Computed values

Sn4Ni3 (C2/m)
functional: LAK
remark: not checked against measurements
Fermi surface area summed over both spins: 21.1 Å⁻²
mean Fermi velocity: 6.95 ×10⁵ m/s
density of states at the Fermi level: 0.378 states/(eV atom)